Computed values

Ta (Im-3m), free-standing 0.83 nm diameter [110] nanowire, 14 atoms per repeat by r2SCAN meta-GGA (remark: magnetic here, unlike the bulk, perhaps spuriously; functionals differ widely on its moments) → maximum magnetic moment per atomic site 0.40 μB, algebraically smallest magnetic moment on any atom (largest moment defined as positive) -0.39 μB, summed site magnetic moments Σm_i per 14-atom cell 0.02 μB
cobalt aluminide (Pm-3m, no. 221), freestanding [100]-oriented nanowire, 1.74 nm in diameter,, 60 atoms per repeat, as Al30Co30 by RPBE on rescaled PBEsol geometries (remark: another spin state competes) → maximum magnetic moment per atomic site 1.51 μB, algebraically smallest magnetic moment on any atom (largest moment defined as positive) -1.51 μB, summed site magnetic moments Σm_i per 60-atom cell 0.00 μB
cobalt (P6_3/mmc, no. 194), freestanding [10-10]-oriented nanowire, 0.86 nm in diameter,, 24 atoms per repeat by RPBE on rescaled PBEsol geometries (remark: a lower magnetic state may have been missed) → maximum magnetic moment per atomic site 1.93 μB, algebraically smallest magnetic moment on any atom (largest moment defined as positive) 1.71 μB, summed site magnetic moments Σm_i per 24-atom cell 43.30 μB
molybdenum (Im-3m, no. 229), freestanding [110]-oriented nanowire, 0.6 nm in diameter,, 8 atoms per repeat by RPBE on rescaled r2SCAN geometries (remark: functionals differ widely on its moments) → maximum magnetic moment per atomic site 0.06 μB, algebraically smallest magnetic moment on any atom (largest moment defined as positive) -0.05 μB, summed site magnetic moments Σm_i per 8-atom cell 0.02 μB
rhodium metal (Fm-3m, no. 225), unsupported (111) film with a thickness of 2.2 nm, made, 10 atomic layers by PBEsol on rescaled r2SCAN geometries (remark: functionals differ widely on its moments) → maximum magnetic moment per atomic site 0.00 μB
molybdenum disilicide (I4/mmm, no. 139), decohesion between adjacent (103) planes, C11b structure, cut between atomic planes 2.00 Å apart, with Mo and Si outermost on both sides by r2SCAN meta-GGA (remark: r2SCAN probably overstates the clean faces' magnetism) → largest site magnetic moment with the two halves moved rigidly far apart 0.26 μB
Os (P63/mmc), free-standing 1.19 nm thick (10-10) film, 10 atomic layers, both faces Os-terminated and cut 0.79 Å above the next layer by RPBE on rescaled r2SCAN geometries (remark: functionals differ widely on its moments) → maximum magnetic moment per atomic site 0.11 μB, algebraically smallest magnetic moment on any atom (largest moment defined as positive) 0.00 μB, summed site magnetic moments Σm_i per 10-atom cell 0.22 μB
silicon carbide (P6_3mc, no. 186), decohesion between adjacent (0001) planes, 4H polytype, cut between atomic planes 1.89 Å apart, with Si outermost on one side and C on the other by r2SCAN meta-GGA → largest site magnetic moment with the two halves pulled rigidly apart by 1.4 Å 0.29 μB, largest site magnetic moment with the two halves pulled rigidly apart by 1.9 Å 0.40 μB, largest site magnetic moment with the two halves pulled rigidly apart by 2.6 Å 0.44 μB, largest site magnetic moment with the two halves pulled rigidly apart by 3.6 Å 0.45 μB
molybdenum phosphide (P-6m2, no. 187), freestanding [0001]-oriented nanowire, 0.96 nm in diameter,, 16 atoms per repeat, as Mo8P8 by PBEsol on rescaled r2SCAN geometries (remark: functionals differ widely on its moments) → maximum magnetic moment per atomic site 0.38 μB, algebraically smallest magnetic moment on any atom (largest moment defined as positive) -0.36 μB, summed site magnetic moments Σm_i per 16-atom cell 0.05 μB
ruthenium aluminide (Pm-3m, no. 221), unsupported (110) film with a thickness of 1.48 nm, made, 7 atomic layers by r2SCAN meta-GGA (remark: magnetic here, unlike the bulk, perhaps spuriously; functionals differ widely on its moments) → maximum magnetic moment per atomic site 0.27 μB, algebraically smallest magnetic moment on any atom (largest moment defined as positive) -0.07 μB, summed site magnetic moments Σm_i per 14-atom cell 0.47 μB
titanium monosilicide (Pnma, no. 62), freestanding [001]-oriented nanowire, 0.82 nm in diameter,, 18 atoms per repeat, as Ti9Si9 by PBEsol on rescaled r2SCAN geometries → maximum magnetic moment per atomic site 0.39 μB, algebraically smallest magnetic moment on any atom (largest moment defined as positive) -0.06 μB, summed site magnetic moments Σm_i per 18-atom cell 0.37 μB
titanium aluminide (P4/mmm, no. 123), freestanding [001]-oriented nanowire, 0.78 nm in diameter,, indices of the four-atom cell, 12 atoms per repeat, as Al6Ti6 by r2SCAN meta-GGA (remark: magnetic here, unlike the bulk, perhaps spuriously) → maximum magnetic moment per atomic site 1.31 μB, algebraically smallest magnetic moment on any atom (largest moment defined as positive) -1.31 μB, summed site magnetic moments Σm_i per 12-atom cell 0.00 μB
VSi2 (P6222), free-standing 0.21 nm thick (0001) film, 1 atomic layer by r2SCAN meta-GGA (remark: magnetic here, unlike the bulk, perhaps spuriously) → maximum magnetic moment per atomic site 2.70 μB, algebraically smallest magnetic moment on any atom (largest moment defined as positive) -0.02 μB, summed site magnetic moments Σm_i per 3-atom cell 2.66 μB
tantalum nitride (P-6m2, no. 187), freestanding [2-1-10]-oriented nanowire, 0.43 nm in diameter,, 4 atoms per repeat, as Ta2N2 by r2SCAN meta-GGA (remark: magnetic here, unlike the bulk, perhaps spuriously) → maximum magnetic moment per atomic site 0.17 μB, algebraically smallest magnetic moment on any atom (largest moment defined as positive) -0.13 μB, summed site magnetic moments Σm_i per 4-atom cell 0.02 μB
tungsten carbide (P-6m2, no. 187), unsupported (10-10) film with a thickness of 1.77 nm, made, 14 atomic layers, unlike faces with the top one C-terminated by r2SCAN meta-GGA (remark: magnetic here, unlike the bulk, perhaps spuriously; functionals differ widely on its moments; another spin state competes) → maximum magnetic moment per atomic site 0.20 μB, algebraically smallest magnetic moment on any atom (largest moment defined as positive) -0.04 μB, summed site magnetic moments Σm_i per 14-atom cell 0.18 μB
niobium phosphide (I4_1md, no. 109), freestanding [110]-oriented nanowire, 0.42 nm in diameter,, 4 atoms per repeat, as Nb2P2 by RPBE on rescaled r2SCAN geometries (remark: the relaxation wasn't fully converged) → maximum magnetic moment per atomic site 1.06 μB, algebraically smallest magnetic moment on any atom (largest moment defined as positive) -0.73 μB, summed site magnetic moments Σm_i per 4-atom cell 0.33 μB
titanium trialuminide (I4/mmm, no. 139), unsupported (112) film with a thickness of 0.23 nm, made, D022 structure, 1 atomic layer by RPBE on rescaled r2SCAN geometries → maximum magnetic moment per atomic site 1.38 μB, algebraically smallest magnetic moment on any atom (largest moment defined as positive) 0.01 μB, summed site magnetic moments Σm_i per 4-atom cell 1.43 μB
cobalt monosilicide (P2_13, no. 198), unsupported (100) film with a thickness of 1.1 nm, made, 20 atomic layers, both faces Co/Si-terminated and cut 0.87 Å above the next Co/Si layer by r2SCAN meta-GGA (remark: magnetic here, unlike the bulk, perhaps spuriously; functionals differ widely on its moments) → maximum magnetic moment per atomic site 0.85 μB, algebraically smallest magnetic moment on any atom (largest moment defined as positive) -0.19 μB, summed site magnetic moments Σm_i per 20-atom cell 2.74 μB
platinum (Fm-3m, no. 225), freestanding [111]-oriented nanowire, 0.58 nm in diameter,, 12 atoms per repeat by r2SCAN on rescaled PBEsol geometries (remark: its moments gain little, and may vanish with more k-points) → maximum magnetic moment per atomic site 0.70 μB, algebraically smallest magnetic moment on any atom (largest moment defined as positive) 0.62 μB, summed site magnetic moments Σm_i per 12-atom cell 8.10 μB
Mo3Al (Pm-3n, no. 223), freestanding [111]-oriented nanowire, 0.6 nm in diameter,, 16 atoms per repeat, as Al4Mo12 by PBEsol on rescaled r2SCAN geometries (remark: functionals differ widely on its moments; its moments gain little, and may vanish with more k-points) → maximum magnetic moment per atomic site 0.07 μB, algebraically smallest magnetic moment on any atom (largest moment defined as positive) 0.00 μB, summed site magnetic moments Σm_i per 16-atom cell 0.29 μB
scandium trialuminide (Pm-3m, no. 221), freestanding [100]-oriented nanowire, 0.46 nm in diameter,, 4 atoms per repeat, as Al3Sc by r2SCAN meta-GGA (remark: magnetic here, unlike the bulk, perhaps spuriously) → maximum magnetic moment per atomic site 0.30 μB, algebraically smallest magnetic moment on any atom (largest moment defined as positive) -0.03 μB, summed site magnetic moments Σm_i per 4-atom cell 0.40 μB
silver (Fm-3m, no. 225), freestanding [111]-oriented nanowire, 0.47 nm in diameter,, 7 atoms per repeat by r2SCAN meta-GGA (remark: magnetic here, unlike the bulk, perhaps spuriously; another spin state competes) → maximum magnetic moment per atomic site 0.06 μB, algebraically smallest magnetic moment on any atom (largest moment defined as positive) 0.01 μB, summed site magnetic moments Σm_i per 7-atom cell 0.37 μB
titanium nitride (Fm-3m, no. 225), unsupported (100) film with a thickness of 0.21 nm, made, 1 atomic layer by PBEsol on rescaled r2SCAN geometries → maximum magnetic moment per atomic site 0.70 μB, algebraically smallest magnetic moment on any atom (largest moment defined as positive) -0.08 μB, summed site magnetic moments Σm_i per 2-atom cell 0.62 μB
NiAl (Pm-3m), free-standing 0.46 nm diameter [100] nanowire, 4 atoms per repeat, as Al2Ni2 by PBEsol on rescaled r2SCAN geometries (remark: the relaxation wasn't fully converged; its moments gain little, and may vanish with more k-points) → maximum magnetic moment per atomic site 0.05 μB, algebraically smallest magnetic moment on any atom (largest moment defined as positive) 0.01 μB, summed site magnetic moments Σm_i per 4-atom cell 0.12 μB